LiMg2Se4Tl (Cm) by MACE-MPA-0 (machine-learned potential) => lowest optical phonon at the zone centre (negative if imaginary) 39.92 cm⁻¹
F6GaNb (P312) by HSE06 => calculated smallest direct gap 4.281 eV
AgCuGa2Se4 (I-4), at 6 gigapascals by GW (G₀W₀@HSE06) => calculated band gap 1.8 eV
GaInO6Sc2 (P-3m1), at 6 gigapascals by r2SCAN+D3(BJ) => calculated band gap 3.0 eV
N3Ti2Zr2 (C2/m) by PBEsol => resistivity at 300 K 22 μΩ cm
AsGa2N (P3m1), +1% isotropic strain within the (0001) plane by PBEsol => resistivity from phonons at 300 K (in the basal plane) 38.80 μΩ cm, resistivity from phonons at 300 K (along c) 71.61 μΩ cm, electron-phonon coupling constant λ 0.269, electrons' mean free path at 300 K 11.51 nm
Br6PdTl2 (Fm-3m) by r2SCAN+SOC => mean electron effective mass 0.40 electron masses
As4Ga5P (I-4) by LDA => mean electron effective mass 0.04 electron masses
NaLuS2 (sodium lutetium sulfide) (R-3m), -1.5% isotropic strain within the (0001) plane by DD-RSH-CAM => calculated band gap 3.9 eV
ZrZnAg (P4/nmm) by HSE06 => elastic constant C33 118.3 GPa, elastic constant C44 67.95 GPa, Poisson's ratio (Hill average) 0.322, longitudinal speed of sound in a polycrystal 4.327 km/s, transverse speed of sound in a polycrystal 2.219 km/s, elastic Debye temperature 279.8 K
Ru2VZn (P4/mmm) by HSE03 => density of states within about 0.2 eV of the Fermi level 0.491 states/eV per atom, mean Fermi velocity 4.466 10⁵ m/s
AsGa2In2P2Sb (P2), at 1 gigapascals by SevenNet-l3i5 (machine-learned potential) (remark: without LO-TO splitting) => highest zone-center phonon frequency 316 cm⁻¹
FeLiO3 (R-3) by MACE-MPA-0+D3(BJ) (machine-learned potential) => shear modulus (Hill average) 25.44 GPa, Young's modulus (Hill average) 69.05 GPa, Poisson's ratio (Hill average) 0.357, longitudinal speed of sound in a polycrystal 5.512 km/s, transverse speed of sound in a polycrystal 2.598 km/s, elastic Debye temperature 407.3 K
ScAgSe2 (R3m), +3% uniaxial strain along [0001] by r²SCAN => static dielectric constant 18
In2N3Sc (P3m1) by AM05 => calculated smallest direct gap 0.745 eV
Bi2CuO2Y2Zn (P-4m2) by PBEsol => lowest optical phonon at the zone centre (negative if imaginary) 51.67 cm⁻¹
Tl3AsSe3 (thallium arsenic selenide) (R3m), at 1 gigapascals by HSE03 => calculated smallest direct gap 0.973 eV [expt.: Tl3AsSe3 (R3m) at ambient pressure: band gap 1.3 eV]
O6PbRuSc2 (R3) by r²SCAN => net magnetic moment 0.2 μB per atom
Mo10TaTi (P-1) by SOGGA (remark: doubtful: it includes the strain energy of another functional's geometry) => energy of mixing from TiMo5 and TaMo5 in the C2/m structure -2.098 meV/atom
NbSi2Ti (Immm) by PBEsol => density of states within about 0.2 eV of the Fermi level 0.482 states/eV per atom, mean Fermi velocity 5.433 10⁵ m/s, shear modulus (Hill average) 69.68 GPa, Young's modulus (Hill average) 182.4 GPa, Drude plasma energy (mean over directions) 5.433 eV, resistivity times mean free path, ρλ (mean over directions) 10.90 10⁻¹⁶ Ω m²
Ag2GaInSe3Te (P1) by GW (G₀W₀@HSE06) => calculated band gap 1.3 eV
AuBi2K4Rb (R-3m) by HSE06 => calculated band gap 0.8 eV
CdGaSSb (R3m) by PBEsol => lattice constant a 4.236 Å, lattice constant c 20.60 Å, density 5.228 g/cm³, mean distance to the nearest neighbour 2.466 Å
Se6Ti2Zr (P-3m1), uniaxial [1-100] strain of -1.2% by HSE12s (remark: doubtful) => calculated band gap 0.2 eV